Computed values

crystal  case  theory  remark  ΔG°(25 °C) [kJ/mol]
aqueous conversion of [Bi(NH3)(H2O)7]³⁺ (dodecahedral, singlet) to [Bi(NH3)(H2O)6]³⁺ (pentagonal bipyramidal, singlet)  equation balanced using liquid H2O  LC-ωPBE-D3(BJ)/SMD//B3LYP-D4 with no outer waters  not checked against measurements  2.4
aqueous conversion of [Hf(C6H5O7)(OH)3]²⁻ (distorted octahedral, singlet, ligand bound by 1 alcohol OH and 2 carboxyl O, protonated at coordinated alcohol O) to [Hf(C6H5O7)(OH)3(H2O)]²⁻ (octahedral, singlet, ligand bound by 1 alcohol O and 1 carboxyl O, protonated at carboxyl O)  balanced by liquid water; ligand, in any protonation state: citrate  LC-ωPBE-D3(BJ)/SMD//B3LYP-D4 with no outer waters  not checked against measurements  32.6
aqueous conversion of [NbOF(OH)3(H2O)]⁻ (distorted octahedral, singlet) to [NbOF(OH)3]⁻ (trigonal bipyramidal, singlet)  equation balanced using liquid H2O  LC-ωPBE-D3(BJ)/SMD//B3LYP-D4 with no outer waters  not checked against measurements  -3.1
aqueous conversion of [Cu(C4H2O4)(H2O)3] (square pyramidal, doublet, ligand bound by 2 carboxyl O) to [Cu(C4H2O4)(H2O)5] (octahedral, doublet, ligand bound by 1 carboxyl O)  balanced by liquid water; ligand, in any protonation state: maleate  ωB97M-V/SMD//B3LYP-D4 with no outer waters  not checked against measurements  17.6
aqueous conversion of [SbCl2(OH)(H2O)] (seesaw, singlet) to [SbCl2(OH)(H2O)2] (square pyramidal, singlet)  equation balanced using liquid H2O  PBE0-D3(BJ)/SMD//B3LYP-D4 with no outer waters  not checked against measurements  9.1
aqueous conversion of [Hf(HPO4)(OH)2(H2O)3] (pentagonal bipyramidal, singlet, ligand bound by 2 phosphoryl O, protonated at phosphoryl O) to [Hf(H2PO4)(OH)3(H2O)2] (octahedral, singlet, ligand bound by 1 phosphoryl O, protonated at phosphoryl O ×2)  balanced by liquid water; ligand, in any protonation state: phosphate  LC-ωPBE-D3(BJ)/SMD//B3LYP-D4 with no outer waters  not checked against measurements  -1.7
aqueous conversion of [Y(OH)4(H2O)2]⁻ (distorted octahedral, singlet) to [Y(OH)4(H2O)]⁻ (trigonal bipyramidal, singlet)  equation balanced using liquid H2O  PBE0-D3(BJ)/SMD//B3LYP-D4 with no outer waters  not checked against measurements  -10.8
aqueous conversion of [Cu(C2H8N2)(H2O)]⁺ (distorted trigonal planar, singlet, ligand bound by 2 amine N) to [Cu(C2H8N2)(H2O)2]⁺ (T-shaped, singlet, ligand bound by 1 amine N)  balanced by liquid water; ligand, in any protonation state: ethylenediamine  LC-ωPBE-D3(BJ)/SMD//B3LYP-D4 with no outer waters  not checked against measurements  31.3
aqueous conversion of [LaF(OH)(H2O)6]⁺ (distorted dodecahedral, singlet) to [LaF(OH)(H2O)4]⁺ (octahedral, singlet)  equation balanced using liquid H2O  LC-ωPBE-D3(BJ)/SMD//B3LYP-D4 with no outer waters  not checked against measurements  -19.6
the aqueous conversion of [Si(C2H2O3)(OH)2(H2O)] (trigonal bipyramidal, singlet, ligand bound by 1 alcohol O and 1 carboxyl O) to [Si(C2H3O3)(OH)3] (tetrahedral, singlet, ligand bound by 1 alcohol O, protonated at carboxyl O)  balanced by liquid water; ligand, in any protonation state: glycolate  ωB97M-V/SMD//B3LYP-D4 with no outer waters  not checked against measurements  -13.3
aqueous conversion of [Zr(C3H3O4)(OH)(H2O)5]²⁺ (dodecahedral, singlet, ligand bound by 2 carboxyl O, protonated at carboxyl O) to [Zr(C3H3O4)(OH)(H2O)4]²⁺ (pentagonal bipyramidal, singlet, ligand bound by 2 carboxyl O, protonated at carboxyl O)  balanced by liquid water; ligand, in any protonation state: malonate  PBE0-D3(BJ)/SMD//B3LYP-D4 with no outer waters  not checked against measurements  -10.5
aqueous conversion of [Co(OH)(H2O)5]²⁺ (octahedral, singlet) to [Co(OH)(H2O)5]²⁺ (octahedral, quintet)  -  PBE0-D3(BJ)/SMD//B3LYP-D4 with no outer waters  not checked against measurements  -31.1
aqueous conversion of [Fe(CN)3(H2O)3]⁻ (octahedral, quintet, ligand bound by 3 C) to [Fe(CN)3(H2O)3]⁻ (octahedral, singlet, ligand bound by 3 C)  ligand, in any protonation state: cyanide  LC-ωPBE-D3(BJ)/SMD//B3LYP-D4 with no outer waters  not checked against measurements; a species may have a lower form  3.1
aqueous conversion of [Bi(NO3)(H2O)7]²⁺ (square antiprismatic, singlet, ligand bound by 1 O) to [Bi(NO3)(H2O)6]²⁺ (dodecahedral, singlet, ligand bound by 2 O)  balanced by liquid water; ligand, in any protonation state: nitrate  PBE0-D3(BJ)/SMD//B3LYP-D4 with no outer waters  not checked against measurements  -5.3
aqueous conversion of [Ga(C3H7NO2)(OH)(H2O)4]²⁺ (octahedral, singlet, ligand bound by 1 carboxyl O, protonated at amine N) to [Ga(C3H7NO2)(OH)(H2O)3]²⁺ (octahedral, singlet, ligand bound by 2 carboxyl O, protonated at amine N)  balanced by liquid water; ligand, in any protonation state: β-alaninate  PBE0-D3(BJ)/SMD//B3LYP-D4 with no outer waters  not checked against measurements  5.7
aqueous conversion of [Ba(H3SiO4)(H2O)7]⁺ (dodecahedral, singlet, ligand bound by 1 OH, protonated at O ×2 and coordinated O) to [Ba(H3SiO4)(H2O)8]⁺ (capped square antiprismatic, singlet, ligand bound by 1 OH, protonated at O ×2 and coordinated O)  balanced by liquid water; ligand, in any protonation state: silicate  PBE0-D3(BJ)/SMD//B3LYP-D4 with no outer waters  not checked against measurements  8.3
aqueous conversion of [Cu(C2H3O2)(H2O)5]⁺ (octahedral, doublet, ligand bound by 1 carboxyl O) to [Cu(C2H3O2)(H2O)3]⁺ (square pyramidal, doublet, ligand bound by 2 carboxyl O)  balanced by liquid water; ligand, in any protonation state: acetate  PBE0-D3(BJ)/SMD//B3LYP-D4 with no outer waters  not checked against measurements  3.7
aqueous conversion of [Co(C4H4O6)(H2O)3] (octahedral, quartet, ligand bound by 1 alcohol OH and 2 carboxyl O, protonated at alcohol O and coordinated alcohol O) to [Co(C4H4O6)(H2O)4] (octahedral, quartet, ligand bound by 2 carboxyl O, protonated at alcohol O ×2)  balanced by liquid water; ligand, in any protonation state: L-tartrate  ωB97M-V/SMD//B3LYP-D4 with no outer waters  not checked against measurements  7.3
aqueous conversion of [Cu(C2H4NO2)2(H2O)] (square pyramidal, doublet, ligand bound by 2 amine N and 2 carboxyl O) to [Cu(C2H4NO2)2] (square planar, doublet, ligand bound by 2 amine N and 2 carboxyl O)  balanced by liquid water; ligand, in any protonation state: glycinate  LC-ωPBE-D3(BJ)/SMD//B3LYP-D4 with no outer waters  not checked against measurements  -2.4
aqueous conversion of [Al(C6H6O7)(H2O)3]⁺ (octahedral, singlet, ligand bound by 1 alcohol OH and 2 carboxyl O, protonated at carboxyl O and coordinated alcohol O) to [Al(C6H7O7)(OH)(H2O)4]⁺ (octahedral, singlet, ligand bound by 1 carboxyl O, protonated at alcohol O and carboxyl O ×2)  balanced by liquid water; ligand, in any protonation state: citrate  ωB97M-V/SMD//B3LYP-D4 with no outer waters  not checked against measurements  42.7
aqueous conversion of [Hf(SO4)(OH)2(H2O)3] (distorted octahedral, singlet, ligand bound by 1 sulfuryl O) to [Hf(SO4)(OH)2(H2O)4] (dodecahedral, singlet, ligand bound by 2 sulfuryl O)  balanced by liquid water; ligand, in any protonation state: sulfate  LC-ωPBE-D3(BJ)/SMD//B3LYP-D4 with no outer waters  not checked against measurements  22.8
aqueous conversion of [SbCl3(OH)]⁻ (seesaw, singlet) to [SbCl3(OH)(H2O)]⁻ (square pyramidal, singlet)  equation balanced using liquid H2O  ωB97M-V/SMD//B3LYP-D4 with no outer waters  not checked against measurements  10.9
aqueous conversion of [Ta(C3H2O4)(C3H3O4)(OH)2(H2O)] (distorted octahedral, singlet, ligand bound by 3 carboxyl O, protonated at carboxyl O) to [Ta(C3H2O4)2(OH)(H2O)] (octahedral, singlet, ligand bound by 4 carboxyl O)  balanced by liquid water; ligand, in any protonation state: malonate  PBE0-D3(BJ)/SMD//B3LYP-D4 with no outer waters  not checked against measurements  -4.0
aqueous conversion of [TaOF3(OH)(H2O)]⁻ (distorted octahedral, singlet) to [TaF3(OH)3]⁻ (octahedral, singlet)  equation balanced using liquid H2O  PBE0-D3(BJ)/SMD//B3LYP-D4 with no outer waters  not checked against measurements  -1.7
aqueous conversion of [Pb(NH2OH)(OH)(H2O)4]⁺ (distorted pentagonal pyramidal, singlet, ligand bound by 1 amine N, protonated at O on N) to [Pb(NH2OH)(OH)(H2O)]⁺ (trigonal pyramidal, singlet, ligand bound by 1 amine N, protonated at O on N)  balanced by liquid water; ligand, in any protonation state: hydroxylamine  PBE0-D3(BJ)/SMD//B3LYP-D4 with no outer waters  not checked against measurements  -27.8
aqueous conversion of [Ni(C2H5O7P2)(H2O)4]⁻ (octahedral, triplet, ligand bound by 2 phosphoryl O, protonated at alcohol O and phosphoryl O) to [Ni(C2H5O7P2)(H2O)3]⁻ (octahedral, triplet, ligand bound by 3 phosphoryl O, protonated at alcohol O and phosphoryl O)  balanced by liquid water; ligand, in any protonation state: 1-hydroxyethane-1,1-diphosphonate  r2SCAN-D4/SMD//B3LYP-D4 with no outer waters  not checked against measurements  8.7
aqueous conversion of [MoO2(C6H5O2)2] (distorted octahedral, singlet, ligand bound by 2 phenolic O and 2 phenolic OH, protonated at coordinated phenolic O ×2) to [MoO2(C6H5O2)(C6H6O2)(OH)] (octahedral, singlet, ligand bound by 1 phenolic O and 2 phenolic OH, protonated at coordinated phenolic O ×2 and phenolic O)  balanced by liquid water; ligand, in any protonation state: catecholate  PBE0-D3(BJ)/SMD//B3LYP-D4 with no outer waters  not checked against measurements  20.3
aqueous-phase transformation of octahedral [HfF₂(OH)₃(H₂O)]⁻ (S = 0) into trigonal bipyramidal [HfF₂(OH)₃]⁻ (S = 0)  equation balanced using liquid H2O  r2SCAN-D4/SMD//B3LYP-D4 with no outer waters  not checked against measurements  9.3
aqueous conversion of [Co(HO2)(H2O)5]²⁺ (octahedral, quintet, ligand bound by 1 O, protonated at O) to [Co(HO2)(H2O)5]²⁺ (octahedral, singlet, ligand bound by 1 O, protonated at O)  ligand, in any protonation state: peroxide  PBE0-D3(BJ)/SMD//B3LYP-D4 with no outer waters  not checked against measurements; a ligand is largely a radical, so the oxidation state is only formal  97.9
aqueous conversion of [Ge(OH)3(H2O)2]⁺ (trigonal bipyramidal, singlet) to [Ge(OH)3(H2O)3]⁺ (octahedral, singlet)  equation balanced using liquid H2O  LC-ωPBE-D3(BJ)/SMD//B3LYP-D4 with no outer waters  not checked against measurements  25.3
aqueous conversion of [Ni(HO2)2(H2O)4] (octahedral, triplet, ligand bound by 2 O, protonated at O ×2) to [Ni(HO2)2(H2O)3] (square pyramidal, triplet, ligand bound by 2 O, protonated at O ×2)  balanced by liquid water; ligand, in any protonation state: peroxide  ωB97M-V/SMD//B3LYP-D4 with no outer waters  not checked against measurements  9.4
the aqueous conversion of [Cu(C3H2O4)2(H2O)]³⁻ (T-shaped, singlet, ligand bound by 2 carboxyl O) to [Cu(C3H2O4)2(H2O)]³⁻ (tetrahedral, singlet, ligand bound by 3 carboxyl O)  ligand, in any protonation state: malonate  PBE0-D3(BJ)/SMD//B3LYP-D4 with no outer waters  not checked against measurements  3.9